DFT results

B on Si's site with added H near the interface of SiO2 on Si(001) (model 2) (2.8 Å into the Si from interface 1) was studied in HISS (remark: one site in one model; the same calculation in HSE06 missed its lab check), where its transition level above valence band of Si (0/-1) equals 1.14 eV. an O vacancy near the interface of HfO2/SiO2 on Si(001) (model 2) (d = 4.6 Å on the amorphous HfO2 side of interface 3 (second SiO2/HfO2 interface), coordinated by 3 Hf) was studied in r²SCAN (remark: one site in one model; one charge is only metastable; the glass itself may hold the carrier; not converged with the cell's size; a lower structure may be missing; the same calculation in HSE06 missed its lab check), where its transition level above valence band of Si (+2/+1) equals 1.32 eV. an N vacancy with added H near the interface of Si3N4 on Si(001) (2.1 Å into the amorphous Si3N4 from interface 1) was studied in HSE06 (remark: one site in one model; one charge is only metastable; includes a wider rearrangement of the stack; the defect moves or rebonds away from this site; this method missed its lab check), where its transition level above valence band of Si (+1/0) equals -2.38 eV and its transition level above valence band of Si (0/-1) equals 2.39 eV. Within HISS, an H-decorated V_Si near the HfO2/Si(001) interface (3.1 Å deep in Si, interface 1, top HfO2/Si(001) interface) (remark: one site in one model; one charge is only metastable; the same calculation in HSE06 missed its lab check) is found to have a transition level above valence band of Si (-1/-2) of 1.66 eV. V_O + H near the Si4O5N2/Si(001) interface (4.7 Å from interface 1 on the amorphous Si4O5N2 side) was studied in r²SCAN (remark: one site in one model; the same calculation in HSE06 missed its lab check), where its transition level above valence band of Si (+1/0) equals 0.13 eV. a Si vacancy near the interface of Si2N2O on Si(001) (3.5 Å into the Si from interface 2, at a site bonded to 4 Si) was studied in r²SCAN (remark: one site in one model; a nearby site is lower; a lower state of another sort isn't counted; includes a wider rearrangement of the stack; the carrier is trapped on other atoms nearby; not converged with the cell's size; the same calculation in HSE06 missed its lab check), where its transition level above valence band of Si (0/-1) equals 0.47 eV.